Simulation summary

According to r2SCAN+rVV10, Mo substituting for Mn in MnFeCo2Ni4 (P-4m2) (1 in 4) has a substitution energy of 0.84 eV. According to r²SCAN, a neutral Ge vacancy (site 2 of 3) in Sr2Rh3PdGe4 (P-4m2) (30-atom cell) has a mean outward shift of the defect site's first shell of neighbours of 0.009 Å and a largest shift of a host atom of 0.078 Å. According to CAM-B3LYP, Sn4Sr4O11 (No. 6) (remark: doubtful) has a calculated widest gap near the Fermi level of 2.999 eV. At the GGA-PBEsol level, PtPd7Co (No. 44) shows a mean distance from Pd to its 12 nearest neighbours of 2.723 Å.